Simulation summary

With r2SCAN meta-GGA, we obtain for MgAg2Al (P4/mmm) a resistivity times mean free path along worst axis of 13.2 ×10⁻¹⁶ Ω m².